SnGe$_{7}$Si$_{4}$ in P3m1, trigonal (+2% biaxial strain in the (0001) plane) was studied in PBEsol, where its energy relative to the unstrained cell equals 8.826 meV/atom and its mean in-plane stress, positive in tension equals 3.127 GPa.